According to VASP (PBE, initial state), Cl–Si(O)–CH2–Si–F dimers has a Si 2p chemical shift for the right-hand atom of 0.60 eV.
According to r2SCAN ΔSCF with a full core hole, a surface of NC–Si(O)–NH–Si–CH$_{3}$ dimers strained by +1% has a Si 2p chemical shift for the right-hand atom of 0.76 eV.
At the VASP (PBE, half hole) level, the CH$_{2}$-bridged dimer NC–Si(O)–CH$_{2}$–Si–H shows a Si 2p chemical shift for the right-hand atom of 0.28 eV.
According to VASP (PBE, initial state), H–Si–NH–Si(O)–Cl dimers has a Si 2p chemical shift for the right-hand atom of 1.02 eV.
At the r2SCAN ΔSCF with a full core hole level, the NC–Si–CH$_{2}$–Si–NH$_{2}$ surface dimer under −1% strain shows a Si 2p chemical shift for the right-hand atom of 0.58 eV.
At the r2SCAN ΔSCF with a full core hole level, NC–Si–Si(NH)–CH3 dimers at −0.8% strain shows a Si 2p chemical shift for the right-hand atom of 0.52 eV.
According to Quantum ESPRESSO (PBE, equivalent core), the H$_{3}$CO–Si–Si–H surface dimer has a Si 2p chemical shift for the right-hand atom of 0.21 eV.
According to Quantum ESPRESSO (PBE, equivalent core), the H–Si(O)–S–Si–Cl dimer under a strain of +1.5% has a Si 2p chemical shift for the right-hand atom of 1.23 eV.
According to VASP (PBE, half hole), the F–Si(NH)–O–Si–H dimer under a strain of −1% has a Si 2p chemical shift for the right-hand atom of 1.14 eV.
According to Quantum ESPRESSO (PBE, equivalent core), H3CO–Si(O)(O)–NH–Si–F dimers at −1% strain has a Si 2p chemical shift for the right-hand atom of 1.89 eV.
At the VASP (PBE, half hole) level, the +2% strained F-Si(O)-Si-Br surface dimer shows a Si 2p chemical shift for the right-hand atom of 0.48 eV.
According to VASP (PBE, initial state), a surface of H$_{3}$C–Si–CH$_{2}$–Si–H dimers at an applied strain of +2% has a Si 2p chemical shift for the right-hand atom of -0.19 eV.
According to r2SCAN ΔSCF with a full core hole, Br–Si–NH–Si–F dimers has a Si 2p chemical shift for the right-hand atom of 1.41 eV.
According to VASP (PBE, half hole), the H$_{3}$C–Si–O–Si–F surface dimer under −2% strain has a Si 2p chemical shift for the right-hand atom of 1.92 eV.